Calculated properties

Calculations on Ho2ThAsSe2 in Immm with r2SCAN meta-GGA yield a bulk modulus of 92 GPa.